Relaxed structures from a DFT study of a vacancy of Zn next to a vacancy of Zn in ZnTe (F-43m)

They can include metastable forms and reference structures, such as a clean host or a free molecule. Learned potentials proposed many of the starting structures, and made any amorphous part.

A periodic cell (Te128Zn126, charge -4), relaxed in r2SCAN:
254
Lattice="-12.2286 12.2286 12.2286 12.2286 -12.2286 12.2286 12.2286 12.2286 -12.2286" pbc="T T T"
Zn 12.233 9.187 -9.169
Zn 9.186 12.233 -9.169
Te 7.642 7.643 -7.627
Te 13.759 7.648 -7.646
Te 10.703 10.704 -7.64
Te 7.647 13.76 -7.646
Zn 6.108 6.109 -6.068
Zn 18.334 6.119 -6.109
Zn 12.203 6.15 -6.09
Zn 9.177 9.177 -6.068
Zn 6.15 12.204 -6.09
Zn 6.119 18.334 -6.109
Te 7.641 4.588 -4.567
Te 13.742 4.595 -4.578
Te 4.588 7.642 -4.568
Te 10.697 7.644 -4.567
Te 16.804 7.646 -4.582
Te 7.644 10.698 -4.568
Te 13.749 10.7 -4.582
Te 4.594 13.743 -4.578
Te 10.699 13.75 -4.582
Te 7.645 16.805 -4.582
Zn 18.331 3.066 -3.052
Zn 3.065 18.332 -3.052
Zn 6.033 3.146 -2.999
Zn 12.181 3.105 -3.014
Zn 3.145 6.034 -2.999
Zn 15.244 6.142 -3.034
Zn 12.14 9.252 -2.999
Zn 9.251 12.14 -2.999
Zn 3.104 12.181 -3.015
Zn 6.141 15.245 -3.034
Zn 9.022 6.263 -2.946
Zn 6.262 9.023 -2.946
Te 1.531 1.532 -1.53
Te 13.747 1.539 -1.526
Te 19.872 1.53 -1.531
Te 7.639 1.571 -1.524
Te 10.666 4.619 -1.527
Te 16.802 4.593 -1.526
Te 1.57 7.64 -1.524
Te 13.715 7.647 -1.524
Te 4.618 10.667 -1.527
Te 1.538 13.747 -1.526
Te 7.646 13.715 -1.524
Te 4.592 16.803 -1.527
Te 1.53 19.873 -1.531
Te 4.703 4.704 -1.422
Te 7.642 7.643 -1.373
Te 10.581 10.582 -1.422
Zn 3.135 3.135 -0.109
Zn 12.15 12.151 -0.109
Zn 12.218 0.018 0.015
Zn 18.344 0 0.002
Zn 6.117 0.054 -0.003
Zn 15.267 3.068 0.015
Zn 0.054 6.117 -0.003
Zn 18.331 6.119 0.004
Zn 15.231 9.169 -0.004
Zn 0.017 12.218 0.015
Zn 9.168 15.232 -0.004
Zn 3.067 15.268 0.015
Zn -0.001 18.345 0.002
Zn 6.118 18.332 0.004
Zn 9.118 3.161 0.073
Zn 12.125 6.168 0.073
Zn 3.16 9.119 0.073
Zn 6.167 12.126 0.073
Te 7.565 4.7 1.443
Te 4.699 7.566 1.443
Te 10.586 7.72 1.443
Te 7.719 10.586 1.443
Te 1.535 -1.519 1.526
Te 7.642 -1.514 1.526
Te 13.757 -1.529 1.529
Te 19.874 -1.529 1.531
Te -1.519 1.536 1.526
Te 10.696 1.542 1.527
Te 16.815 1.528 1.529
Te 4.596 1.57 1.522
Te 1.57 4.596 1.522
Te 13.744 4.589 1.527
Te -1.514 7.642 1.526
Te 16.799 7.644 1.526
Te 1.541 10.697 1.527
Te 13.715 10.69 1.522
Te 4.589 13.744 1.527
Te 10.689 13.716 1.522
Te -1.53 13.758 1.529
Te 1.527 16.815 1.529
Te 7.643 16.8 1.526
Te -1.53 19.874 1.531
Zn 9.193 6.093 2.931
Zn 6.092 9.193 2.931
Zn 3.087 0.039 3.029
Zn 0.038 3.087 3.029
Zn 6.226 3.139 2.986
Zn 3.138 6.226 2.986
Zn 12.147 9.06 2.986
Zn 9.059 12.148 2.986
Zn 18.35 -3.065 3.076
Zn 6.119 -3.043 3.054
Zn 9.181 0.02 3.059
Zn 15.294 -0.008 3.07
Zn 12.222 3.063 3.067
Zn 18.35 3.056 3.059
Zn -3.044 6.12 3.054
Zn 15.265 6.104 3.059
Zn 0.02 9.182 3.059
Zn 3.063 12.223 3.067
Zn -0.009 15.294 3.07
Zn 6.103 15.266 3.059
Zn -3.065 18.351 3.076
Zn 3.056 18.35 3.059
Te 7.642 7.643 4.53
Te 7.642 -4.586 4.585
Te 4.586 -1.52 4.581
Te 10.704 -1.531 4.588
Te 16.818 -1.532 4.594
Te 1.538 1.539 4.576
Te 7.646 1.531 4.587
Te 13.763 1.523 4.592
Te -1.521 4.587 4.581
Te 4.596 4.597 4.55
Te 10.697 4.588 4.584
Te 16.816 4.582 4.588
Te -4.586 7.643 4.585
Te 1.53 7.646 4.587
Te 13.754 7.64 4.587
Te -1.531 10.705 4.588
Te 4.588 10.698 4.584
Te 10.688 10.689 4.55
Te 1.522 13.763 4.592
Te 7.639 13.755 4.587
Te -1.533 16.818 4.594
Te 4.581 16.817 4.588
Zn 6.134 6.135 6.048
Zn 9.151 9.151 6.048
Zn 9.18 -3.062 6.119
Zn 15.31 -3.093 6.138
Zn 3.049 -3.037 6.117
Zn 0.013 0.013 6.115
Zn 6.127 0.01 6.106
Zn 12.246 -0.014 6.129
Zn -3.038 3.049 6.117
Zn 15.299 3.04 6.129
Zn 3.088 3.089 6.077
Zn 9.188 3.059 6.1
Zn 0.009 6.127 6.106
Zn 12.227 6.098 6.1
Zn -3.062 9.18 6.12
Zn 3.058 9.188 6.1
Zn 15.275 9.159 6.106
Zn -0.014 12.247 6.129
Zn 6.097 12.227 6.1
Zn 12.197 12.197 6.077
Zn -3.094 15.311 6.138
Zn 3.039 15.3 6.129
Zn 9.158 15.276 6.106
Te 7.641 -7.638 7.647
Te 13.764 -7.642 7.646
Te 10.709 -4.588 7.646
Te 7.644 -1.533 7.647
Te 4.588 1.534 7.633
Te 10.706 1.522 7.649
Te 1.534 4.588 7.633
Te 7.642 4.59 7.627
Te 13.763 4.58 7.649
Te -7.639 7.642 7.647
Te -1.533 7.644 7.647
Te 4.59 7.643 7.627
Te 10.695 7.643 7.627
Te -4.589 10.71 7.646
Te 1.521 10.706 7.649
Te 7.643 10.696 7.627
Te 13.751 10.698 7.633
Te -7.643 13.765 7.646
Te 4.579 13.764 7.649
Te 10.697 13.752 7.633
Te 13.771 -1.537 7.65
Te -1.538 13.772 7.65
Zn 9.181 -6.117 9.176
Zn 6.104 -3.055 9.176
Zn 12.269 -3.084 9.194
Zn 3.046 0.008 9.158
Zn 9.182 -0.008 9.177
Zn 0.007 3.046 9.158
Zn 12.241 3.044 9.18
Zn 6.121 3.064 9.153
Zn -3.055 6.105 9.176
Zn 3.063 6.122 9.153
Zn 9.173 6.113 9.151
Zn -6.117 9.181 9.176
Zn -0.009 9.183 9.177
Zn 6.112 9.173 9.151
Zn 12.221 9.164 9.153
Zn 3.044 12.242 9.18
Zn 9.163 12.222 9.153
Zn -3.085 12.27 9.194
Te 10.714 -7.64 10.7
Te 7.642 -4.586 10.702
Te 4.571 -1.532 10.7
Te 10.711 -1.536 10.702
Te 1.525 1.525 10.699
Te 7.641 1.527 10.698
Te -1.532 4.572 10.7
Te 4.587 4.588 10.694
Te 10.7 4.586 10.697
Te -4.586 7.643 10.702
Te 1.526 7.642 10.698
Te 7.642 7.643 10.693
Te -7.64 10.714 10.7
Te -1.536 10.712 10.702
Te 4.585 10.7 10.697
Te 10.698 10.698 10.694
Zn 9.183 -9.166 12.222
Zn 9.182 -3.062 12.233
Zn 6.102 -0.005 12.222
Zn 3.048 3.049 12.214
Zn 9.169 3.058 12.23
Zn -0.005 6.102 12.222
Zn 6.114 6.115 12.225
Zn -9.167 9.184 12.222
Zn -3.062 9.183 12.233
Zn 3.057 9.17 12.23
Zn 9.171 9.171 12.225
Te 7.646 -7.639 13.754
Te 7.639 -1.533 13.754
Te 4.575 1.522 13.755
Te 1.521 4.576 13.755
Te 7.64 4.586 13.76
Te -7.639 7.646 13.753
Te -1.533 7.64 13.753
Te 4.586 7.64 13.76
Zn 6.1 -3.062 15.283
Zn 3.018 -0.03 15.258
Zn 9.164 0.001 15.288
Zn -0.031 3.018 15.258
Zn 6.099 3.053 15.289
Zn -3.063 6.1 15.283
Zn 3.052 6.099 15.289
Zn 0 9.165 15.288
Te 4.577 -1.53 16.809
Te 1.518 1.518 16.805
Te 7.637 1.526 16.811
Te -1.53 4.577 16.809
Te 4.581 4.582 16.817
Te 1.525 7.638 16.811
Zn 6.094 0.008 18.346
Zn 3.043 3.044 18.343
Zn 0.007 6.095 18.346
Zn 3.049 0.011 21.387
Zn 0.01 3.049 21.387
Zn 0.008 0.008 24.443
